First-principles data

triclinic Na2BeGeSe3S [P1], +1.5% (001) biaxial strain; r²SCAN; density ρ 3.464 g/cm3; avg. NN distance rNN 2.359 Å; minimum first-shell distance around Na 2.800 Å; (001) out-of-plane strain -0.669 %
tetragonal HfTaSi [P4/nmm]; HSE06; computed energy band gap 0.0 eV